DFT results

formula & symmetry & method & remark & E_f [eV atom⁻¹] \\
\hline
Cu1 Sr2 Zn1 & Amm2, no. 38 & SCAN & doubtful: it includes the strain energy of another functional's geometry & -0.2 \\